Calculated properties

We ran LAK on r²SCAN geometries on an In atom (bonded to 5 O; 3.76 Å from the defect) at interstitial H (charge -1; as H on metal; nearest metals Ga at 1.6 Å, Ga at 2.2 Å, In at 2.2 Å, Ga at 2.8 Å and Zn at 3.0 Å) in amorphous InGaZnO4 (cooled at 270 K/ps) (remark: such values missed their lab check, which had only other elements; a learned potential made the glass; usually not the lowest form at this charge) and found that its ¹¹⁵In NMR quadrupolar coupling parameter C_Q is -162 MHz.